With PBEsol, we obtain for MoTe2: monolayer MoTe2 with 3 Mo added, structure 71f89e an energy relative to the starting structure of -0.83 eV.